Computed values

Crystal	Space group	Method	Atomic volume [Å³ per atom]
Sc₄Hf₂Si₆O₁₉N₂	C2/m	r2SCAN meta-GGA	11.5
ordered NiGe₀.₂₅Si₀.₇₅	Pm	r2SCAN meta-GGA	12.2
TaW2GeSi5	P4/nmm	r2SCAN meta-GGA	14.0
CoTiTa₂O₈	Cmmm	r²SCAN+U	11.2
K₃C₄S	P3m1	r²SCAN+rVV10	24.1
chalcopyrite BeSnAs2	I-42d	r2SCAN meta-GGA	22.3
K₇PuB₄₈	Pm3̄m	r2SCAN meta-GGA	10.5
Bi₃Rh₃O₁₁	P1̄	r2SCAN meta-GGA	12.6
CaFeO3	P21/m	r2SCAN meta-GGA	10.6
ordered Hf₀.₅Zr₀.₅RhSb	P4̄m2	r2SCAN meta-GGA	20.6
TlBiO2	Pbcm	r2SCAN meta-GGA	21.6
ordered MgHfTe₂I₀.₅Br₁.₅	P3̄m1	r²SCAN+rVV10	30.3